First-principles data

When a complex of B substituting for Si and a H interstitial defect (B_Si–H_i) in alpha-quartz silicon(IV) oxide (q = 0, point group C1) is calculated with RPBE at r²SCAN's lattice, the H-O bond distance at the defect site is 0.973 Å, the H···O distance from the defect H atom to the nearest acceptor it points toward is 2.256 Å and the average distance between the defect B atom and 3 neighboring O atoms is 1.384 Å.